Computed values

compound	symmetry	case	functional	remark	net moment [μB per atom]
ScFe4Ga	F-43m	noncollinear tetrahedral spin configuration	DFT-PBEsol	-	0.0
SrCoGaO6	P-31c	-	DFT-PBEsol	doubtful: two programs disagree under PBEsol	0.4
NiMoO4	Cmcm	↑↓↑↓ spin order	DFT-HSE06	-	0.0
TiMn2B4	Immm	-	DFT-r2SCAN	-	0.7
Co3Pb2Al	I4/mmm	-	EV93	-	0.4
Cs2CuSnTeSe3	Cm	-	DFT-r2SCAN	-	0.1
CrFe5Tl2	I4/mmm	-	PBEsol+SOC	-	1.4
SrCaFeN2	C2/m	-2.25% uniaxial strain along [100]	PBEsol0	-	0.0
GdAlH6	R-3m	fixed PrAlH6 cell	DFT-PBEsol	-	0.9
Fe2ScO	I41/amd	fixed Fe2InO cell	DFT-r2SCAN	-	0.0
Co7Ge	Fm-3m	-	DFT-HSE06	-	1.5
VCrMnGe	F-43m	ε = -3.6% along [110], all other strain components zero	DFT-PBEsol	doubtful	0.5
UCoGa5	P4/mmm	-	DFT (LDA)	-	0.0
NbCrF6	P4/mmm	-	DFT-r2SCAN	-	0.3
BiVCl6	R-3	-	DFT-HSE06	-	0.2
CuMn2InS4	I-42m	fixed CuMn2InSe4 cell	DFT-PBEsol	-	0.0
K2Ag2TiS4	C2	-	OFR2	-	0.0
Ba2RuCdO6	Fm-3m	-	LAK	-	0.2
MgMnCoPt	F-43m	-	DFT-PBEsol	-	1.0
TiTaO4	I-4m2	+1.6% (001) biaxial strain, out-of-plane dimension fixed	DFT-r2SCAN	-	0.1
Co3Pt3Cu	Cm	under +2.25% shear between [001] and [010]	DFT-r2SCAN	-	1.0
Eu2H3Cl	P-3m1	+2.4% biaxial strain in the (0001) plane	GAM	-	2.3
YbFeIn5	P4/mmm	-	DFT-r2SCAN	not the ground state; 4f moments left out	0.3
DyCu2Si2	I4/mmm	ε = +2% along [001], all other strain components zero	PBEsol+SOC	doubtful: the cells may be in different spin or electronic states, so their differences needn't come from the stated change	0.9